Simulation summary

transition-state theory on r²SCAN+rVV10 run on clean tungsten (110) surface, reaction [C2H5O]* + MoCl5 → Cl* + [C2H5O]MoCl4 at a full inhibitor layer of ethanol (bound by EtOH → C2H5O* + ½ H2; 6.7 per nm²), A = 1.48 nm², P = 10 Pa (remark: not checked against measurements; a lower path may exist; each molecule is taken to wait as the bound ion; from a constrained structure, not a true saddle; other bonds change too; with estimated vibrations) finished: log10 of the reverse rate constant in s⁻¹ (400 °C) = 4.1